formula  symmetry  case  functional  result
TaSnS4  P21/m  Nb substituting for Ta, 1 in 4  rVV10  N(E) within ~0.4 eV of E_F 0.282 states/eV per atom
Zr2I4BrCl  Pm, no. 6  -  rev-vdW-DF2  N(E) within ~0.4 eV of E_F 0.600 states/eV per atom; ZrI2Cl–ZrI2Br mixing energy (Amm2 endmembers as reference) 0.262 meV/atom
YTa7Se4  C2/m, no. 12  close dopant pair  HSE12  N(E) within ~0.4 eV of E_F 0.360 states/eV per atom
Mn2Al  I4/mmm, no. 139  -  WC  N(E) within ~0.4 eV of E_F 0.839 states/eV per atom
rock-salt ScS  Fm-3m, no. 225  Li(Sc) center, Li doping level: 12.5%  TM  N(E) within ~0.4 eV of E_F 0.455 states/eV per atom
BaMnS4Y  #11  neutral manganese-on-yttrium antisite, supercell size: 28 atoms  DFT-PBEsol  N(E) within ~0.4 eV of E_F 0.318 states/eV per atom; spin polarization around the Fermi energy 83.94 %; cell spin magnetic moment 20 μ_B; highest spin moment of any atom 4.032 μ_B
HfCuGaAl  Pmmm, no. 47  Cu(Al)× center, 32-atom supercell  DFT-r2SCAN  N(E) within ~0.4 eV of E_F 0.365 states/eV per atom
V2Se  P4/nmm, no. 129  Br(Se) center, substitution level 1/8  r2SCAN+D3(BJ)  N(E) within ~0.4 eV of E_F 0.761 states/eV per atom
CaAuAl4Ge2  R-3m, no. 166  -  r2SCAN+SOC  N(E) within ~0.4 eV of E_F 0.191 states/eV per atom
SrPt2Zn4  P4_2/mnm, no. 136  -  DFT-PBEsol  N(E) within ~0.4 eV of E_F 0.289 states/eV per atom
Nb3Si2  P4/mbm, no. 127  Ge(Si) center, substitution level 1/12  DFT (LDA)  N(E) within ~0.4 eV of E_F 0.603 states/eV per atom
CuGa5  I4/mcm, no. 140  Cu(i)× center, 24-atom supercell  TM  N(E) within ~0.4 eV of E_F 0.336 states/eV per atom